Calculated properties

r2SCAN meta-GGA gives VCrMnSi [F-43m] (remark: doubtful) a near-Fermi-level density of states (DOS, window half-width ≈ 0.2 eV) of 0.537 states/eV per atom, a mean Fermi velocity ⟨vF⟩ of 2.549 10⁵ m/s, a spin polarisation of the electronic states near the Fermi level of -99.96 % and a max. atomic spin moment ms of 1.732 μ_B.
PET-OMAD-S+D3(BJ) (machine-learned potential) predicts that ordered CdTe₀.₁₂₅Se₀.₅S₀.₃₇₅ [P3m1] has a ΘD (elastic) of 177.4 K.
r2SCAN meta-GGA predicts that Na4MgZnCl4Br4 [Immm] (remark: doubtful) has an orientationally averaged effective hole mass (harmonic average) of 1.312 m_0.
r2SCAN meta-GGA predicts that Sr₃As₂ [Immm] has a cell volume per atom of 40.4 Å3/atom.
r2SCAN meta-GGA predicts that a (100) film of Pd4Au4Ag (about 8 Å thick (on the ordered crystal's own axes), with Ni for the outermost Au) has a workfunction of 4.46 eV.
r2SCAN meta-GGA predicts that LaNiCu2 [R3m] has a near-Fermi-level density of states (DOS, window half-width ≈ 0.2 eV) of 0.508 states/eV per atom and a mean Fermi velocity ⟨vF⟩ of 3.815 10⁵ m/s.
PET-OMat-S (machine-learned potential) predicts that Ti₂Al₃ [P4/m] has an elastic stiffness coefficient c44 of 104.8 GPa, a Poisson's ratio (Voigt–Reuss–Hill average) of 0.227, a longitudinal wave velocity of the polycrystalline aggregate of 7.393 km/s, a transverse wave speed cT in a polycrystalline solid of 4.394 km/s and a ΘD (elastic) of 574.2 K.
PET-OMat-S (machine-learned potential) predicts that VPt₄ [I4/m] has a formation enthalpy of -0.38 eV/atom.
DFT (PBEsol) predicts that MoRh4 [I4/m] has a B0 of 297 GPa.
DFT (PBEsol) gives La₂RhNiB₂N₂ [P4̄m2] a near-Fermi-level density of states (DOS, window half-width ≈ 0.4 eV) of 0.287 states/eV per atom.
r2SCAN meta-GGA predicts that the (110) face of SrSiAs₂ [I4̄2d] (10.1 Å slab) has a surface energy γ of 0.55 J m-2.
PET-OMAD-S (machine-learned potential) predicts that VHf₂TaC₄ [R3̄m] has a formation enthalpy of -0.81 eV/atom.